{"formula": "cubic Ta2TcMn", "sg": "Fm-3m, #225", "xc": "r2SCAN", "electrical resistivity at 300 K [μΩ cm]": 5}
{"formula": "tetragonal SrHCl", "sg": "P4/nmm, #129", "xc": "HSE06", "computed bandgap [eV]": 5.0}
{"formula": "hexagonal CsNaHg4", "sg": "P6/mmm, #191", "xc": "PBEsol", "electrical resistivity at 300 K [μΩ cm]": 56}
{"formula": "trigonal NaSbF6", "sg": "P312, #149", "xc": "r2SCAN", "optical dielectric constant": 1.90, "min ω_opt(Γ) [1/cm]": 80, "highest Γ-point phonon frequency including LO–TO splitting [1/cm]": 695, "average frequency of the IR-active modes [1/cm]": 184}